TiCo2Ni (P4/mmm), neutral Ti vacancy, 32-atom cell by r²SCAN (remark: doubtful) → mean outward relaxation of the nearest neighbours around the defect -0.069 Å, largest atomic shift in the host crystal 0.102 Å
AgCd2AlSe4 (#121), neutral Kr_i, 32-atom supercell, referenced to the pure elements by GGA-PBEsol → formation energy 2.6 eV
LaYAgZn (F-43m), Ni substituting for Ag, 1 in 8 by GGA-PBEsol → substitution energy 0.0 eV
Ir2ZnGa (#225), neutral Ir_Zn, supercell size: 32 atoms by r²SCAN → density of states within about 0.4 eV of the Fermi energy 0.312 states/eV per atom
Hf2Au3 (#129), (110) surface, 9.9 Å thick film by LDA (remark: doubtful: it includes the strain energy of another functional's geometry) → surface energy 1.8 J/m^2
8H-ZnS (#186), Re_Zn (site 2 of 4), 1 out of 24 by BEEF-vdW → net spin magnetisation per cell 1 Bohr magnetons, largest single-site spin moment (m_max) 0.559 Bohr magnetons
Mn2Al (#139), (101) surface, 10.5 Å thick film by GGA-PBEsol (remark: doubtful) → surface energy 3.4 J/m^2
GaGe2Bi (#122), As_Ge, 1 out of 16 by HSE → density of states within about 0.4 eV of the Fermi energy 0.148 states/eV per atom
Fe5Co3Ni2 (C2/m) by SCAN+rVV10 → density of states within about 0.4 eV of the Fermi energy 0.687 states/eV per atom, spin polarization near the Fermi level -59.61 %, largest single-site spin moment (m_max) 3.030 Bohr magnetons
La4GaSb (#15), neutral La_Sb, supercell size: 24 atoms by mBEEF → density of states within about 0.4 eV of the Fermi energy 1.097 states/eV per atom
Hf4Zr3N8 (#12), Sc_Zr (site 2 of 2), 1 out of 6 by N12 → density of states within about 0.4 eV of the Fermi energy 0.203 states/eV per atom
Ga2Al2BN5 (#44) by PET-OMat-S (machine-learned potential) → E_form -0.8 eV/atom